Computed values

At the DFT-HSE06 level, Ga3AlBN5 (R3m) shows a computed smallest direct gap of 3.771 eV and a hole mass (harmonic mean over directions) of 0.572 m_e.
According to Stillinger-Weber (force field), Cd3Hg2STe4 (No. 160) has an elastic constant C44 of 17.79 GPa, a Poisson's ratio (Hill average) of 0.312, a longitudinal speed of sound in a polycrystal of 3.293 km/s, a transverse speed of sound in a polycrystal of 1.720 km/s and an elastic Debye temperature of 180.6 K.
According to MVS, In2Ga2AsSbP2 (No. 6) (P = 1 GPa) has a computed band gap of 1.22 eV.
According to DFT-PBEsol, Pb2ZrTiO6 (No. 6) has a bulk modulus of 38 GPa. Measurements on PbZr0.5Ti0.5O3 (alloy) find a bulk modulus of 76 GPa (ceramic, sample possibly porous).
According to DFT-PBEsol, MgYNO (Pmc21) has a bulk modulus of 117 GPa.
At the DFT-r2SCAN level, BeCd3Te4 (No. 156) (remark: without LO-TO splitting) shows a highest zone-center phonon frequency of 451 cm-1.
At the DFT-HSE06 level, K3Zn2F7 (I4/mmm) shows a computed band gap of 6.63 eV.
At the MACE-MPA-0 (machine-learned potential) level, BaRu2S4O2 (No. 5) (using the CaRu2S4O2 cell parameters) (remark: without LO-TO splitting) shows a highest zone-center phonon frequency of 521 cm-1.
At the DFT-r2SCAN level, Mg2Ge3 (No. 58) shows a density of states within about 0.2 eV of the Fermi level of 0.302 states/eV per atom.
According to DFT-HSE06, KAlGeO4 (No. 82) (using the KAlSiO4 cell parameters) has a computed band gap of 6.19 eV.
According to r²SCAN-L, Sc2TiS4 (No. 65) has a formation energy of -1.94 eV/atom.
At the DFT (LDA) level, Hg2MnZnS2Se2 (No. 1) (under biaxial strain of -1.5% in the (001) plane) shows a largest spin moment on one atom of 4.527 μB.